DFT results

| Crystal | Symmetry | Case | Functional | Result |
|---|---|---|---|---|
| La₃AlBr₃ | Pm-3m | - | DFT (r2SCAN) | lowest principal value of ρe-ph at 300 K from r2SCAN with any correction for spin-orbit interaction 31.46 μΩ·cm |
| Nb₃AlC₂ | P6₃/mmc | spin-orbit: if heavy | DFT (r2SCAN) | lowest principal value of ρe-ph at 300 K from r2SCAN with any correction for spin-orbit interaction 50.24 μΩ·cm; r2SCAN electrical resistivity anisotropy ratio (max/min, including any SOC correction) 1.66; phonon-limited resistivity at 77 K from the Ziman formula (r2SCAN, including any spin-orbit correction) 5.16 μΩ·cm; phonon-limited TCR at 300 K (r2SCAN, including any SOC correction) 0.455 % per K; Drude relaxation time at 300 K (r2SCAN, with any spin-orbit correction) 15.0 fs; r²SCAN intraband plasma frequency with spin-orbit coupling correction, if any 2.37 eV |
| Zr₃N | R-3c | - | DFT (r2SCAN) | lowest principal value of ρe-ph at 300 K from r2SCAN with any correction for spin-orbit interaction 48.21 μΩ·cm |
| La₅Ni₆In₁₁ | Cmmm | - | DFT (r2SCAN) | lowest principal value of ρe-ph at 300 K from r2SCAN with any correction for spin-orbit interaction 25.56 μΩ·cm |
| Mo₂Si | I4/mcm | - | DFT (r2SCAN) | lowest principal value of ρe-ph at 300 K from r2SCAN with any correction for spin-orbit interaction 21.99 μΩ·cm |
| In6Se3S2 | R-3m | - | DFT (r2SCAN) | lowest principal value of ρe-ph at 300 K from r2SCAN with any correction for spin-orbit interaction 87.80 μΩ·cm |
| Y₃NiGe₃ | C2/m | - | DFT (r2SCAN) | lowest principal value of ρe-ph at 300 K from r2SCAN with any correction for spin-orbit interaction 73.62 μΩ·cm |
| Li3Pd2Ga3 | R3m | - | DFT (r2SCAN) | lowest principal value of ρe-ph at 300 K from r2SCAN with any correction for spin-orbit interaction 11.08 μΩ·cm |